Relaxed structures from a DFT study of the C vacancy at the Si core of the Frank partial of vacancy type in SiC (P63mc)

They can include metastable forms and reference structures, such as a clean host or a free molecule. Learned potentials proposed many of the starting structures, and made any amorphous part.

The defect in the dipole's cell (C359Si360), relaxed in r2SCAN:
719
Lattice="15.9459 -19.0004 0.0069 16.0182 19.0004 0.1043 0 0 12.3107" pbc="T T T"
Si 19.476 -8.431 0.046
C 14.2 -6.486 0.047
C 21.254 -8.993 0.05
Si 24.8 -8.038 0.065
C 19.484 -6.541 0.063
Si 15.985 -5.927 0.061
Si 21.238 -5.861 0.067
C 16.034 -4.056 0.092
C 21.257 -3.992 0.076
C 10.711 -3.708 0.064
Si 17.796 -3.434 0.092
Si 12.551 -3.336 0.096
C 17.877 -1.561 0.122
Si 16.135 -0.936 0.14
Si 19.535 1.565 0.113
C 8.991 2.863 0.119
C 19.503 3.418 0.141
Si 16.035 4.059 0.143
C 10.691 5.604 0.115
Si 7.119 5.746 0.067
C 21.284 5.822 0.123
C 16.014 5.93 0.121
Si 12.459 6.375 0.117
Si 17.774 6.568 0.117
C 7.128 7.655 0.065
C 12.47 8.253 0.098
C 17.771 8.459 0.096
Si 10.661 8.682 0.088
Si 15.994 9.077 0.094
C 10.664 10.564 0.069
C 12.695 -1.511 0.174
Si 10.983 -0.871 0.227
C 16.132 0.93 0.172
Si 14.393 1.551 0.195
C 14.298 3.41 0.155
Si 10.736 3.745 0.151
Si 21.271 3.953 0.169
C 11.047 0.917 0.287
Si 9.226 1.023 0.395
Si 6.355 0.231 1.225
C 8 -3.319 1.409
Si 4.457 -2.306 1.425
C 4.493 -0.357 1.352
Si 0.788 0.324 1.44
C 16.784 -16.752 1.481
C 18.62 -14.199 1.524
C 13.238 -14.033 1.514
Si 15.035 -13.485 1.521
Si 20.408 -13.517 1.55
C 15.045 -11.566 1.546
C 9.732 -11.099 1.53
Si 13.288 -10.819 1.54
C 7.946 -8.39 1.509
Si 11.515 -8.148 1.542
C 6.166 -5.677 1.483
Si 7.971 -5.226 1.467
C 2.629 -2.902 1.454
C 25.296 0.467 1.495
Si 27.198 0.534 1.548
C 6.35 2.285 1.482
Si 2.665 2.878 1.476
C 20.403 -11.586 1.574
Si 18.61 -10.994 1.562
C 18.601 -9.092 1.579
C 13.268 -8.927 1.555
C 23.926 -8.745 1.602
Si 16.834 -8.452 1.575
Si 22.12 -8.301 1.594
C 16.852 -6.559 1.597
C 22.119 -6.431 1.603
C 11.522 -6.265 1.557
Si 18.619 -5.925 1.604
Si 13.342 -5.831 1.588
Si 23.868 -5.705 1.601
C 13.402 -3.982 1.63
C 18.663 -4.042 1.623
C 23.845 -3.885 1.601
Si 15.186 -3.417 1.636
Si 20.415 -3.365 1.604
Si 9.818 -3.012 1.607
Si 25.495 -2.963 1.598
C 29.11 -2.932 1.584
C 20.532 -1.46 1.607
Si 24.23 -1.075 1.585
C 30.893 -0.305 1.56
C 27.375 2.528 1.595
Si 29.192 3.03 1.596
Si 8.039 3.307 1.632
Si 23.898 3.801 1.627
C 8.031 5.218 1.618
C 23.936 5.646 1.62
Si 25.76 6.003 1.624
Si 9.778 6.097 1.645
C 9.798 7.982 1.629
Si 7.983 8.376 1.606
C 15.125 8.422 1.636
C 20.422 8.382 1.631
Si 23.996 8.719 1.621
Si 13.331 8.942 1.633
Si 18.66 9.073 1.63
C 13.321 10.842 1.613
C 18.644 10.973 1.613
Si 11.512 11.301 1.606
Si 22.204 11.412 1.61
Si 16.86 11.632 1.61
C 11.497 13.217 1.595
C 16.843 13.555 1.593
Si 13.218 14.09 1.591
Si 18.64 14.173 1.585
Si 14.972 16.756 1.57
C 15.283 -1.553 1.678
Si 13.554 -0.916 1.71
Si 18.75 -0.93 1.652
C 13.574 0.926 1.742
C 18.764 0.934 1.679
Si 16.988 1.569 1.69
C 11.683 3.32 1.701
C 22.114 3.306 1.711
C 16.906 3.439 1.682
Si 13.413 3.99 1.689
Si 18.65 4.051 1.688
C 13.374 5.841 1.66
C 18.648 5.925 1.656
Si 15.128 6.537 1.656
Si 20.424 6.497 1.654
C 9.952 -1.181 1.796
Si 11.832 1.506 1.8
C 8.766 -0.07 2.043
Si 22.43 1.471 1.992
C 7.284 -0.56 2.61
Si 7.182 -2.511 2.903
Si 3.566 0.306 2.926
C 14.047 -16.688 3.026
Si 15.877 -16.096 3.027
Si 8.849 -7.85 3.048
C 8.834 -5.951 3.024
Si 5.314 -4.949 3.015
C 5.347 -3.004 2.974
C 1.719 -0.324 2.968
Si 24.558 1.297 3.02
C 3.588 2.238 3.006
Si 5.405 2.908 3.03
C 15.917 -14.169 3.056
Si 17.715 -13.554 3.067
Si 12.397 -13.283 3.059
C 17.72 -11.634 3.095
C 12.394 -11.372 3.078
Si 15.946 -10.966 3.089
Si 21.266 -10.883 3.121
Si 10.642 -10.566 3.07
C 15.939 -9.069 3.107
C 21.254 -8.993 3.127
C 10.603 -8.675 3.076
Si 14.181 -8.363 3.102
Si 19.476 -8.429 3.122
Si 24.8 -8.038 3.142
C 14.2 -6.485 3.124
C 19.484 -6.538 3.14
C 24.802 -6.166 3.139
Si 15.987 -5.926 3.139
Si 21.236 -5.85 3.138
Si 10.663 -5.572 3.096
Si 26.523 -5.262 3.139
C 21.253 -3.972 3.148
C 10.712 -3.708 3.142
Si 22.998 -3.304 3.14
C 26.494 -3.332 3.135
Si 28.164 -2.329 3.122
C 23.166 -1.41 3.132
C 28.082 -0.267 3.092
Si 29.968 0.357 3.104
C 24.756 3.132 3.148
Si 26.576 3.353 3.145
C 5.385 4.872 3.081
Si 7.119 5.747 3.144
C 7.128 7.655 3.143
C 10.665 10.564 3.146
Si 14.176 11.553 3.149
Si 19.54 11.585 3.148
C 14.149 13.494 3.133
C 19.53 13.505 3.128
Si 15.93 14.188 3.129
C 15.904 16.117 3.111
Si 17.728 16.751 3.096
C 16.039 -4.055 3.168
Si 17.804 -3.431 3.168
Si 12.551 -3.336 3.172
C 17.893 -1.556 3.191
C 12.694 -1.511 3.25
Si 16.146 -0.935 3.212
Si 21.373 -0.896 3.202
C 16.153 0.931 3.233
C 8.991 2.863 3.196
C 14.301 3.409 3.23
C 19.503 3.419 3.223
Si 10.735 3.745 3.227
Si 21.266 3.972 3.232
Si 16.038 4.056 3.221
C 26.624 5.272 3.158
C 10.69 5.604 3.192
C 21.284 5.839 3.195
C 16.015 5.929 3.196
Si 23.08 6.329 3.164
Si 12.459 6.375 3.194
Si 17.776 6.568 3.193
C 23.079 8.203 3.161
C 12.47 8.254 3.175
C 17.772 8.46 3.172
Si 10.661 8.683 3.165
Si 21.325 8.952 3.166
Si 15.994 9.078 3.171
C 21.305 10.844 3.151
C 15.977 10.98 3.153
Si 10.982 -0.871 3.304
Si 14.405 1.55 3.263
Si 19.576 1.553 3.259
C 11.046 0.917 3.362
C 21.29 0.914 3.364
Si 9.225 1.023 3.472
Si 6.355 0.231 4.303
C 4.492 -0.357 4.431
Si 7.972 -5.226 4.545
C 8 -3.319 4.487
C 2.628 -2.902 4.533
Si 4.457 -2.306 4.503
Si 0.79 0.325 4.52
C 25.314 0.456 4.549
C 16.785 -16.751 4.56
C 18.62 -14.198 4.603
C 13.242 -14.03 4.593
Si 15.038 -13.484 4.601
Si 20.408 -13.517 4.628
C 15.047 -11.565 4.625
C 9.736 -11.092 4.607
Si 18.61 -10.994 4.64
Si 13.292 -10.816 4.621
C 13.269 -8.925 4.636
C 7.947 -8.387 4.588
Si 11.516 -8.146 4.622
C 11.522 -6.263 4.636
C 6.166 -5.676 4.561
C 30.899 -0.305 4.643
Si 27.216 0.535 4.619
C 6.35 2.286 4.559
Si 2.666 2.879 4.555
Si 14.974 16.756 4.65
C 20.403 -11.586 4.652
C 18.601 -9.093 4.656
C 23.925 -8.744 4.679
Si 16.832 -8.454 4.653
Si 22.119 -8.3 4.668
C 16.847 -6.564 4.675
C 22.118 -6.428 4.676
Si 18.612 -5.933 4.682
Si 13.342 -5.831 4.666
Si 23.868 -5.707 4.678
C 18.65 -4.06 4.703
C 13.402 -3.981 4.706
C 23.847 -3.888 4.678
Si 15.187 -3.417 4.712
Si 20.4 -3.398 4.704
Si 9.819 -3.012 4.684
Si 25.5 -2.971 4.677
C 29.112 -2.933 4.664
C 15.285 -1.552 4.749
C 20.497 -1.543 4.73
Si 24.24 -1.09 4.651
Si 18.742 -0.934 4.742
C 27.384 2.531 4.674
Si 29.199 3.032 4.676
Si 8.039 3.307 4.709
Si 23.9 3.808 4.689
C 8.031 5.218 4.696
C 23.942 5.654 4.694
C 13.374 5.841 4.736
C 18.645 5.928 4.734
Si 25.764 6.011 4.697
Si 9.778 6.097 4.723
Si 15.128 6.536 4.732
Si 20.421 6.502 4.728
C 9.798 7.982 4.706
Si 7.983 8.376 4.684
C 15.126 8.422 4.713
C 20.421 8.386 4.708
Si 23.998 8.724 4.699
Si 13.331 8.942 4.71
Si 18.659 9.075 4.708
C 13.321 10.842 4.691
C 18.644 10.974 4.69
Si 11.512 11.3 4.683
Si 22.204 11.413 4.688
Si 16.86 11.633 4.688
C 11.497 13.216 4.673
C 16.842 13.555 4.671
Si 13.219 14.09 4.67
Si 18.64 14.173 4.663
Si 13.556 -0.916 4.783
C 13.576 0.926 4.811
C 18.709 0.929 4.781
Si 16.971 1.563 4.78
C 11.682 3.32 4.776
C 16.901 3.438 4.76
C 22.114 3.354 4.773
Si 13.412 3.99 4.765
Si 18.649 4.053 4.758
C 9.952 -1.181 4.873
Si 11.834 1.506 4.872
Si 22.2 1.505 4.929
C 8.767 -0.07 5.12
C 7.285 -0.56 5.688
Si 7.182 -2.511 5.981
C 1.718 -0.324 6.048
Si 3.566 0.305 6.005
Si 24.491 1.273 6.005
C 14.047 -16.689 6.106
Si 15.876 -16.096 6.107
C 15.917 -14.17 6.135
Si 17.715 -13.554 6.146
Si 12.387 -13.294 6.136
Si 10.64 -10.567 6.149
Si 8.848 -7.851 6.127
C 8.835 -5.951 6.103
Si 5.314 -4.949 6.093
C 5.347 -3.004 6.052
C 3.587 2.238 6.085
Si 5.405 2.908 6.108
C 17.72 -11.634 6.173
C 12.388 -11.38 6.155
Si 15.945 -10.967 6.169
Si 21.266 -10.883 6.199
C 15.938 -9.071 6.186
C 21.254 -8.993 6.204
C 10.603 -8.676 6.156
Si 14.18 -8.364 6.181
Si 19.475 -8.433 6.201
Si 24.8 -8.039 6.22
C 14.198 -6.486 6.204
C 19.483 -6.545 6.218
C 24.801 -6.168 6.217
Si 15.983 -5.929 6.217
Si 21.238 -5.864 6.221
Si 10.663 -5.572 6.175
Si 26.523 -5.265 6.218
C 16.032 -4.058 6.246
C 21.255 -4 6.235
C 10.712 -3.708 6.219
Si 17.795 -3.438 6.246
Si 12.552 -3.336 6.25
Si 22.994 -3.316 6.217
C 26.494 -3.336 6.215
Si 28.162 -2.331 6.2
C 23.159 -1.423 6.203
C 28.074 -0.267 6.17
Si 29.965 0.357 6.184
C 24.708 3.097 6.217
Si 26.551 3.329 6.219
C 5.385 4.872 6.159
C 26.607 5.252 6.233
Si 7.119 5.747 6.222
Si 23.08 6.329 6.238
C 7.129 7.655 6.22
C 23.079 8.203 6.237
C 17.771 8.462 6.25
Si 10.661 8.682 6.243
Si 21.324 8.951 6.244
Si 15.994 9.078 6.248
C 10.665 10.564 6.224
C 21.305 10.843 6.23
C 15.976 10.981 6.23
Si 14.176 11.553 6.227
Si 19.54 11.584 6.226
C 14.148 13.494 6.212
C 19.53 13.505 6.206
Si 15.93 14.188 6.207
C 15.904 16.117 6.191
Si 17.728 16.751 6.175
C 17.872 -1.566 6.271
C 12.696 -1.51 6.326
Si 16.134 -0.935 6.29
Si 21.361 -0.912 6.28
C 16.12 0.93 6.313
Si 19.543 1.548 6.338
Si 14.388 1.55 6.341
C 8.991 2.863 6.273
C 14.294 3.41 6.307
C 19.498 3.419 6.298
Si 10.736 3.745 6.304
Si 21.259 3.982 6.303
Si 16.032 4.057 6.294
C 10.691 5.604 6.269
C 21.281 5.845 6.271
C 16.012 5.93 6.274
Si 12.46 6.375 6.271
Si 17.773 6.57 6.268
C 12.47 8.253 6.252
Si 10.984 -0.871 6.38
C 11.048 0.917 6.438
C 21.279 0.915 6.426
Si 9.227 1.023 6.548
Si 6.356 0.231 7.381
C 4.493 -0.357 7.508
C 16.783 -16.752 7.639
C 6.166 -5.677 7.639
Si 7.972 -5.226 7.623
C 8.001 -3.319 7.564
C 2.629 -2.902 7.611
Si 4.458 -2.306 7.581
Si 0.787 0.324 7.6
C 25.254 0.462 7.599
C 6.351 2.285 7.637
Si 2.665 2.878 7.633
C 18.619 -14.199 7.681
C 13.234 -14.036 7.671
Si 15.032 -13.487 7.678
Si 20.408 -13.517 7.706
C 15.043 -11.568 7.703
C 20.403 -11.587 7.73
C 9.732 -11.1 7.683
Si 18.61 -10.995 7.718
Si 13.287 -10.822 7.699
C 18.6 -9.095 7.734
C 13.268 -8.929 7.714
Si 16.831 -8.456 7.731
C 7.946 -8.391 7.667
Si 22.12 -8.305 7.749
Si 11.515 -8.149 7.701
C 11.521 -6.266 7.715
Si 13.341 -5.832 7.745
C 29.108 -2.932 7.743
Si 24.224 -1.102 7.722
C 30.889 -0.306 7.724
Si 27.18 0.532 7.688
C 27.366 2.522 7.75
C 16.843 13.554 7.748
Si 13.218 14.089 7.748
Si 18.64 14.172 7.741
Si 14.97 16.755 7.729
C 23.926 -8.746 7.757
C 16.845 -6.567 7.753
C 22.118 -6.436 7.759
Si 18.61 -5.938 7.759
Si 23.867 -5.71 7.757
C 18.645 -4.066 7.78
C 13.4 -3.982 7.785
C 23.843 -3.892 7.757
Si 15.184 -3.418 7.791
Si 20.394 -3.41 7.777
Si 9.819 -3.012 7.762
Si 25.496 -2.975 7.756
C 15.279 -1.553 7.831
C 20.479 -1.554 7.798
Si 18.724 -0.94 7.812
C 18.663 0.922 7.845
Si 16.942 1.562 7.849
Si 29.187 3.027 7.753
Si 8.04 3.307 7.787
C 16.891 3.438 7.835
Si 23.88 3.797 7.766
Si 13.411 3.99 7.843
Si 18.637 4.056 7.827
C 8.031 5.217 7.773
C 23.933 5.643 7.768
C 13.374 5.841 7.814
C 18.641 5.929 7.811
Si 25.755 6.001 7.774
Si 9.779 6.097 7.8
Si 15.128 6.536 7.81
Si 20.419 6.496 7.808
C 9.799 7.981 7.784
Si 7.984 8.375 7.762
C 15.126 8.422 7.791
C 20.421 8.381 7.788
Si 23.995 8.718 7.778
Si 13.331 8.941 7.788
Si 18.659 9.073 7.786
C 13.321 10.841 7.768
C 18.644 10.972 7.769
Si 11.512 11.299 7.762
Si 22.204 11.411 7.766
Si 16.86 11.632 7.766
C 11.497 13.215 7.752
Si 13.552 -0.915 7.863
C 13.57 0.927 7.894
C 11.681 3.321 7.855
C 22.092 3.355 7.853
C 9.954 -1.18 7.95
Si 11.83 1.506 7.952
Si 22.156 1.51 8.019
C 8.768 -0.07 8.198
C 7.286 -0.56 8.765
C 5.348 -3.004 9.13
Si 7.182 -2.511 9.058
C 1.718 -0.325 9.125
Si 3.566 0.305 9.082
Si 24.442 1.274 9.081
C 14.036 -16.692 9.184
Si 15.871 -16.098 9.184
C 15.913 -14.172 9.213
Si 17.713 -13.556 9.223
Si 12.378 -13.301 9.214
C 12.382 -11.386 9.234
Si 15.943 -10.969 9.247
Si 10.634 -10.577 9.227
C 10.601 -8.683 9.234
Si 8.848 -7.853 9.205
C 8.834 -5.952 9.181
Si 5.314 -4.95 9.17
C 3.588 2.237 9.162
Si 5.405 2.908 9.185
C 5.385 4.872 9.237
C 17.718 -11.636 9.251
Si 21.266 -10.884 9.277
C 15.938 -9.073 9.265
C 21.254 -8.995 9.283
Si 14.18 -8.366 9.259
Si 19.475 -8.434 9.279
Si 24.8 -8.04 9.298
C 14.198 -6.488 9.281
C 19.482 -6.545 9.296
C 24.8 -6.168 9.297
Si 15.983 -5.93 9.295
Si 21.236 -5.864 9.3
Si 10.663 -5.573 9.253
Si 26.521 -5.267 9.297
C 16.031 -4.059 9.325
C 21.25 -3.996 9.314
C 10.711 -3.708 9.297
Si 17.794 -3.44 9.324
Si 12.551 -3.336 9.328
Si 22.988 -3.314 9.292
C 26.489 -3.339 9.293
Si 28.15 -2.331 9.279
C 23.137 -1.419 9.275
Si 21.336 -0.917 9.33
C 28.027 -0.268 9.252
Si 29.947 0.357 9.263
C 24.689 3.088 9.288
Si 26.534 3.319 9.296
C 26.597 5.241 9.311
C 10.691 5.604 9.347
Si 7.119 5.746 9.3
Si 23.072 6.31 9.318
Si 12.46 6.375 9.35
Si 17.773 6.569 9.347
C 7.129 7.654 9.298
C 23.076 8.19 9.316
C 12.47 8.253 9.33
C 17.771 8.46 9.329
Si 10.661 8.682 9.321
Si 21.324 8.947 9.323
Si 15.994 9.077 9.327
C 10.665 10.563 9.302
C 21.305 10.84 9.308
C 15.976 10.98 9.308
Si 14.176 11.552 9.304
Si 19.541 11.583 9.304
C 14.148 13.494 9.289
C 19.53 13.504 9.283
Si 15.93 14.187 9.285
C 15.903 16.117 9.268
Si 17.727 16.75 9.252
C 17.87 -1.567 9.352
C 12.695 -1.51 9.406
Si 16.131 -0.936 9.371
C 16.12 0.93 9.398
Si 19.489 1.548 9.378
Si 14.385 1.551 9.424
C 8.991 2.863 9.352
C 14.295 3.41 9.387
C 19.474 3.415 9.368
Si 10.735 3.745 9.383
Si 21.237 3.957 9.389
Si 16.032 4.057 9.373
C 21.275 5.825 9.356
C 16.013 5.929 9.353
Si 10.983 -0.871 9.46
C 11.047 0.918 9.519
C 21.184 0.905 9.454
Si 9.226 1.023 9.628
Si 6.356 0.231 10.459
C 8 -3.319 10.642
C 4.493 -0.358 10.585
C 16.782 -16.753 10.715
C 13.229 -14.041 10.748
C 7.945 -8.393 10.743
C 6.166 -5.678 10.717
Si 7.972 -5.226 10.701
C 2.629 -2.903 10.688
Si 4.458 -2.307 10.658
Si 0.786 0.324 10.674
C 25.157 0.503 10.724
C 6.351 2.285 10.715
Si 2.664 2.878 10.71
C 18.619 -14.2 10.758
Si 15.029 -13.489 10.756
Si 20.408 -13.518 10.783
C 15.042 -11.57 10.781
C 20.403 -11.587 10.808
C 9.721 -11.116 10.762
Si 18.61 -10.995 10.796
Si 13.284 -10.825 10.776
C 18.601 -9.094 10.812
C 13.267 -8.931 10.791
C 23.926 -8.746 10.835
Si 16.832 -8.455 10.808
Si 22.12 -8.304 10.827
Si 11.515 -8.149 10.777
C 16.847 -6.565 10.83
C 22.119 -6.434 10.837
C 11.522 -6.266 10.792
Si 18.612 -5.935 10.837
Si 13.341 -5.832 10.822
Si 23.866 -5.706 10.835
C 23.841 -3.885 10.834
Si 9.819 -3.012 10.84
Si 25.492 -2.966 10.831
C 29.107 -2.932 10.818
Si 24.207 -1.093 10.792
C 30.888 -0.306 10.796
Si 27.135 0.543 10.785
C 27.352 2.517 10.828
Si 29.179 3.022 10.832
Si 7.984 8.375 10.839
C 13.321 10.841 10.846
C 18.645 10.971 10.846
Si 11.512 11.3 10.839
Si 22.204 11.411 10.843
Si 16.861 11.631 10.844
C 11.497 13.215 10.829
C 16.843 13.554 10.826
Si 13.217 14.09 10.825
Si 18.64 14.172 10.818
Si 14.969 16.755 10.805
C 18.649 -4.059 10.859
C 13.4 -3.982 10.863
Si 15.184 -3.418 10.869
Si 20.399 -3.402 10.859
C 15.28 -1.553 10.912
C 20.487 -1.533 10.878
Si 13.552 -0.915 10.943
Si 18.722 -0.945 10.89
C 18.675 0.919 10.925
Si 16.942 1.564 10.937
Si 8.04 3.307 10.865
C 11.682 3.321 10.934
C 22.056 3.262 10.948
C 16.896 3.438 10.917
Si 23.856 3.737 10.854
Si 13.412 3.99 10.923
Si 18.64 4.056 10.903
C 8.031 5.217 10.851
C 23.912 5.602 10.85
C 13.374 5.841 10.893
C 18.644 5.926 10.892
Si 25.739 5.979 10.854
Si 9.779 6.097 10.878
Si 15.128 6.536 10.889
Si 20.422 6.492 10.89
C 9.799 7.981 10.862
C 15.125 8.422 10.869
C 20.421 8.378 10.866
Si 23.992 8.714 10.854
Si 13.331 8.942 10.866
Si 18.659 9.072 10.864
C 9.953 -1.18 11.029
C 13.572 0.927 10.977
Si 11.831 1.506 11.033
Si 21.989 1.361 11.097
C 8.767 -0.07 11.276
C 7.285 -0.56 11.843
Si 7.182 -2.511 12.136
Si 5.314 -4.949 12.248
C 5.347 -3.004 12.207
C 1.718 -0.325 12.2
Si 3.565 0.305 12.158
C 3.587 2.237 12.239
C 14.041 -16.691 12.258
Si 15.873 -16.098 12.26
C 15.915 -14.172 12.288
Si 17.714 -13.555 12.3
Si 12.375 -13.305 12.291
C 17.719 -11.635 12.328
C 12.38 -11.388 12.311
Si 15.944 -10.967 12.323
Si 10.634 -10.576 12.301
C 15.939 -9.07 12.341
C 10.601 -8.682 12.308
Si 14.181 -8.364 12.335
Si 8.848 -7.853 12.28
C 8.834 -5.952 12.257
Si 10.663 -5.573 12.329
Si 21.413 -0.834 12.35
C 28.048 -0.267 12.321
Si 29.954 0.357 12.334
Si 24.363 1.243 12.316
Si 5.405 2.908 12.263
C 5.385 4.872 12.314
C 15.903 16.117 12.344
Si 17.728 16.75 12.329
Si 21.266 -10.883 12.355
C 24.8 -6.166 12.373
Si 26.521 -5.262 12.373
Si 22.991 -3.31 12.375
C 26.489 -3.332 12.368
Si 28.154 -2.329 12.354
C 23.173 -1.411 12.364
C 24.673 3.066 12.382
Si 26.526 3.304 12.378
C 26.59 5.232 12.391
Si 23.077 6.314 12.396
C 23.078 8.192 12.393
Si 21.325 8.949 12.399
C 21.306 10.841 12.385
C 15.977 10.98 12.386
Si 14.176 11.553 12.382
Si 19.541 11.583 12.382
C 14.149 13.494 12.366
C 19.53 13.504 12.361
Si 15.93 14.188 12.362
